DFT results

a free-standing (100) film of 6 cation layers cut from β (C2/m) Ga2O3, indexed on a 12.2 × 3.0 × 5.8 Å cell, 2×1 cell, with 4 H2O taken up on each face per 35 Å² cell / r²SCAN+rVV10 (remark: not checked against measurements) / surface stress fxx (x along the 6.08 Å cell edge, tensile > 0): 0.41 N/m / surface stress component perpendicular to the 6.08 Å axis (positive in tension): 1.73 N/m / magnitude of the surface shear stress along the 6.08 Å cell edge: 0.20 N/m